Calculations on monoclinic ordered In$_{0.5}$Al$_{0.5}$P(010) surface (Cm) (slab thickness = 4.0 Å) with PBEsol yield an electron affinity χ of 3.75 eV.

Calculations on a neutral vacancy on the Sc sublattice (site 1 of 3) in B-type Sc$_{2}$O$_{3}$ (C2/m) (30-atom supercell, O-rich conditions) with vdW-DF-cx (remark: doubtful: it includes the strain energy of another functional's geometry) yield a defect formation enthalpy ΔH$_{f}$ of 3.85 eV.

With r²SCAN, we obtain for W substituting for Ta in Ta2O5 (Pbam) (1 in 8) a theoretical largest energy gap near the Fermi level of 3.216 eV and a theoretical gap between the highest occupied and lowest unoccupied levels of 0.000 eV. As measured, undoped Ta2O5 (phase not stated) has a band gap of 3.9 eV.

Calculations on tetragonal ordered Sc$_{0.5}$Al$_{0.5}$N (P4/mmm) with PBE yield a theoretical largest energy gap near the Fermi level of 0.708 eV and a theoretical gap between the highest occupied and lowest unoccupied levels of 0.708 eV.